Computed values

crystal; symmetry; system; functional; remark; formation energy [eV]
Ti6PtNiSi8; Pm; neutral Ti vacancy (site 3 of 6), 32-atom cell, from the pure elements; PBEsol; -; 2.4
monoclinic ordered ZnS0.375Te0.625; Pm; point defect Vac_Zn[0] (site 1 of 8), supercell size: 32 atoms, reference: pure elements; PET-OMat-S (machine-learned potential); -; 2.0
Ti2Mo6CN3; C2; neutral Mo vacancy (next to 3 N), 36-atom cell, from the pure elements; PBEsol; -; 2.7
GdSiO; C2/m; neutral Gd interstitial, 24-atom cell, from the pure elements; SevenNet-0 (machine-learned potential); -; 1.2
Mg14NiSn; Amm2; neutral Mg vacancy (site 1 of 7), 32-atom cell, from the pure elements; TM; doubtful: it includes the strain energy of another functional's geometry; 1.0
orthorhombic Pb4SnTe5; Immm; point defect Cu_i[0], supercell size: 30 atoms, reference: pure elements; HSE06; doubtful: it includes the strain energy of another functional's geometry; 1.1
monoclinic In4Ga3P6As; Cm; point defect Vac_In[0] (site 2 of 4), supercell size: 42 atoms, reference: pure elements; PBEsol; doubtful; 2.6
orthorhombic ordered GaP0.75As0.25; P2221; point defect Vac_P[0] (site 1 of 3), supercell size: 32 atoms, reference: pure elements; HSE06; doubtful: it includes the strain energy of another functional's geometry; 3.7